Computed values

Li2ZnGeS4 (Ama2)
functional: DFT-PBEsol
ρ_calc: 2.975 g/cm³
mean nearest-neighbour distance: 2.262 Å
a: 7.771 Å
b: 7.847 Å
lattice constant c: 10.26 Å
experiment: Li2ZnGeS4 (α, orthorhombic): density 2.922 g/cm³ (calculated from X-ray cell)

Hf4Co3Au (Pm)
functional: DFT (r2SCAN)
ρ_calc: 13.52 g/cm³
mean nearest-neighbour distance: 2.623 Å
a: 5.225 Å
b: 4.099 Å
lattice constant c: 6.584 Å
β (conventional cell): 108.7 °

Mg2Cd2ZnSe5 (Cm)
functional: DFT-PBEsol
ρ_calc: 4.655 g/cm³
mean nearest-neighbour distance: 2.533 Å
a: 13.90 Å
b: 4.194 Å
lattice constant c: 10.30 Å
β (conventional cell): 119.3 °

CdMgSe2 (P3m1)
functional: DFT (r2SCAN)
ρ_calc: 4.439 g/cm³
mean nearest-neighbour distance: 2.599 Å
a: 4.279 Å
lattice constant c: 27.80 Å
mean bond length between the Mg site and its 4 nearest neighbours: 2.586 Å

FeCo5Al2 (I4/mmm)
functional: DFT-PBEsol
ρ_calc: 7.593 g/cm³
mean nearest-neighbour distance: 2.418 Å
a: 3.953 Å
lattice constant c: 11.32 Å
mean bond length between the Al site and its 8 nearest neighbours: 2.457 Å

Na2SiSTe2 (I4mm)
functional: DFT-PBEsol
ρ_calc: 3.648 g/cm³
mean nearest-neighbour distance: 2.657 Å
a: 3.766 Å
lattice constant c: 23.20 Å
mean radius of the first coordination shell around the sodium site: 3.050 Å

InGaPSb (Pmmm)
functional: DFT-PBEsol
ρ_calc: 6.685 g/cm³
mean nearest-neighbour distance: 2.942 Å
a: 3.596 Å
b: 4.658 Å
lattice constant c: 5.002 Å
mean bond length between the P site and its 12 nearest neighbours: 3.147 Å

Ba6SnO8 (Fm-3m), -1.5% biaxial strain in the (001) plane
functional: hybrid DFT (HSE06)
ρ_calc: 5.835 g/cm³
mean nearest-neighbour distance: 2.419 Å
minimum distance from Sn to its nearest neighbors: 2.141 Å
longest Sn bond length in the first coordination shell: 2.156 Å
perpendicular strain ε_⊥ along the (001) normal: 1.202 %

SrNb2S6 (P-31m)
functional: hybrid DFT (HSE06)
ρ_calc: 3.467 g/cm³
mean nearest-neighbour distance: 2.497 Å
a: 6.329 Å
lattice constant c: 6.431 Å
mean bond length between the S site and its 2 nearest neighbours: 2.431 Å

Ti2Rh2Co2ZnAl (P4mm)
functional: DFT (r2SCAN)
ρ_calc: 8.131 g/cm³
mean nearest-neighbour distance: 2.539 Å

CdSr2MnO5 (Immm)
functional: DFT (r2SCAN)
remark: not the ground state
ρ_calc: 5.775 g/cm³
mean nearest-neighbour distance: 2.117 Å
a: 3.685 Å
b: 5.706 Å
lattice constant c: 11.56 Å
mean bond length between the Mn site and its 6 nearest neighbours: 1.903 Å

CrPt3Se8 (C2/m)
functional: rev-vdW-DF2
ρ_calc: 8.530 g/cm³
mean nearest-neighbour distance: 2.518 Å
a: 10.22 Å
b: 7.472 Å
lattice constant c: 8.239 Å
β (conventional cell): 128.3 °

L12 Fe3Al (Pm-3m)
functional: DFT-PBEsol
ρ_calc: 6.921 g/cm³
mean nearest-neighbour distance: 2.546 Å
a: 3.600 Å
mean bond length between the Fe site and its 12 nearest neighbours: 2.546 Å
experiment: Fe3Al (Fm-3m): density 6.7 g/cm³

Ge3AsO4F3 (P1)
functional: DFT-PBEsol
ρ_calc: 3.575 g/cm³
mean nearest-neighbour distance: 1.814 Å
a: 4.663 Å
b: 6.877 Å
lattice constant c: 7.043 Å
mean bond length between the As site and its 4 nearest neighbours: 1.715 Å

cubic pyrochlore Ca2Ta2O7, under biaxial strain of +1% in the (001) plane
functional: hybrid DFT (HSE06)
ρ_calc: 6.385 g/cm³
mean nearest-neighbour distance: 2.057 Å
minimum distance from Ta to its nearest neighbors: 1.975 Å
longest Ta bond length in the first coordination shell: 1.985 Å
perpendicular strain ε_⊥ along the (001) normal: -0.693 %

Hf5Ga2Ge3 (R-3m)
functional: DFT (r2SCAN)
ρ_calc: 10.27 g/cm³
mean nearest-neighbour distance: 2.693 Å
a: 3.730 Å
lattice constant c: 50.32 Å
mean bond length between the Ge site and its 6 nearest neighbours: 2.668 Å

Ni4CuAgIn6 (P2/m)
functional: DFT (r2SCAN)
ρ_calc: 8.354 g/cm³
mean nearest-neighbour distance: 2.631 Å
a: 5.258 Å
b: 8.859 Å
lattice constant c: 5.333 Å
β (conventional cell): 118.8 °

marcasite FeTe2
functional: DFT (r2SCAN)
ρ_calc: 8.143 g/cm³
mean nearest-neighbour distance: 2.552 Å
a: 5.243 Å
b: 6.241 Å
lattice constant c: 3.877 Å
mean bond length between the Te site and its 4 nearest neighbours: 2.648 Å
experiment: density 8.067 g/cm³ (frohbergite, calculated from X-ray cell), a = 5.26 Å (ε, oP6, on the paper's own axes)

HfTaTi2O8 (C2/m)
functional: DFT (r2SCAN)
ρ_calc: 7.086 g/cm³
mean nearest-neighbour distance: 1.994 Å
a: 9.417 Å
b: 6.171 Å
lattice constant c: 4.703 Å
β (conventional cell): 90.64 °

TiNi4Cd3 (I4/mmm)
functional: DFT (r2SCAN)
ρ_calc: 8.987 g/cm³
mean nearest-neighbour distance: 2.632 Å
a: 4.085 Å
lattice constant c: 13.73 Å
mean radius of the first coordination shell around the cadmium site: 2.818 Å

Hf6Ga2C (P4/mmm)
functional: DFT (r2SCAN)
ρ_calc: 12.19 g/cm³
mean nearest-neighbour distance: 2.582 Å
a: 4.413 Å
lattice constant c: 8.551 Å
mean radius of the first coordination shell around the hafnium site: 2.893 Å

ZnNbF6 (Fm-3m), under biaxial strain of -0.5% in the (001) plane
functional: DFT (r2SCAN)
ρ_calc: 3.581 g/cm³
mean nearest-neighbour distance: 1.979 Å
minimum distance from Zn to its nearest neighbors: 1.997 Å
longest Zn bond length in the first coordination shell: 2.022 Å
perpendicular strain ε_⊥ along the (001) normal: 0.202 %

BiGaTe3 (R3m)
functional: DFT (r2SCAN)
ρ_calc: 7.381 g/cm³
mean nearest-neighbour distance: 3.015 Å
a: 4.258 Å
lattice constant c: 28.44 Å
mean bond length between the Ga site and its 6 nearest neighbours: 2.961 Å

InScAl2N4 (I-4m2)
functional: hybrid DFT (HSE06)
ρ_calc: 5.483 g/cm³
mean nearest-neighbour distance: 2.028 Å
a: 4.392 Å
lattice constant c: 8.470 Å
mean bond length between the In site and its 6 nearest neighbours: 2.228 Å

SnTe2 (P-3m1)
functional: r2SCAN+D3(BJ)
ρ_calc: 6.747 g/cm³
mean nearest-neighbour distance: 3.020 Å
a: 4.279 Å
lattice constant c: 5.804 Å
mean bond length between the Te site and its 3 nearest neighbours: 3.020 Å

Fe2CoPd (P-6m2)
functional: DFT-PBEsol
ρ_calc: 9.489 g/cm³
mean nearest-neighbour distance: 2.494 Å
a: 2.613 Å
lattice constant c: 8.198 Å
mean bond length between the Pd site and its 12 nearest neighbours: 2.626 Å

TiWCoCu (Pm)
functional: DFT (r2SCAN)
ρ_calc: 10.84 g/cm³
mean nearest-neighbour distance: 2.542 Å
a: 5.631 Å
b: 3.163 Å
lattice constant c: 6.094 Å
β (conventional cell): 90.53 °

Sc2Au4Cd3 (P-3m1)
functional: DFT (r2SCAN)
ρ_calc: 11.68 g/cm³
mean nearest-neighbour distance: 2.857 Å
a: 4.720 Å
lattice constant c: 8.948 Å
mean bond length between the Sc site and its 14 nearest neighbours: 3.110 Å

Cs2Ag2ZrSe4 (P1)
functional: DFT (r2SCAN)
ρ_calc: 4.874 g/cm³
mean nearest-neighbour distance: 2.789 Å
a: 7.890 Å
b: 8.762 Å
lattice constant c: 9.747 Å

MgO (Fm-3m)
functional: rVV10
ρ_calc: 3.482 g/cm³
mean nearest-neighbour distance: 2.126 Å
a: 4.252 Å
mean bond length between the Mg site and its 4 nearest neighbours: 2.126 Å
experiment: density 3.6 g/cm³ (periclase, 298 K), a = 4.21 Å (NaCl type, 273 K, regression of lattice parameter data, value at 0 C)

C6H4Br2O2Te (Pc)
functional: HSE06+D3
ρ_calc: 2.881 g/cm³
mean nearest-neighbour distance: 1.364 Å
a: 4.194 Å
b: 11.57 Å
lattice constant c: 9.919 Å
β (conventional cell): 108.6 °

W2Ru5Al (Amm2)
functional: DFT (r2SCAN)
ρ_calc: 13.22 g/cm³
mean nearest-neighbour distance: 2.644 Å
a: 4.384 Å
b: 5.583 Å
lattice constant c: 9.235 Å
mean bond length between the Al site and its 12 nearest neighbours: 2.713 Å